DFT results

With HSE, we obtain for the Mg_Si–Si_C center in 4H-silicon carbide (4H polytype, charge +3, spin 1/2, on the quasi-cubic site of C and the quasi-cubic site of Si, about Cs symmetry, nucleus: Si with 3 C at 1.86 to 1.89 Å, 3.25 Å from the atom with the most spin) (remark: the isotropic part lacks core polarization) an eigenvalue of A(²⁹Si) closest to zero of 31.4 MHz, a ²⁹Si A-tensor principal component of second-largest magnitude of 31.6 MHz and a ²⁹Si A-tensor eigenvalue of greatest magnitude of 54.7 MHz.